Simulation summary

When the (001) facet of wolframite InTaO₄ (5.2 Å thick film) is calculated with r2SCAN+rVV10, the CBM depth below vacuum is 3.81 eV.

We ran LDA on a neutral native O interstitial (Oᵢ) in Mg₂H₂O₃ (space group P3̄m1, #164) (28-atom supercell, referenced to the pure elements) (remark: doubtful: it includes the strain energy of another functional's geometry) and found that its ΔEf is 0.95 eV.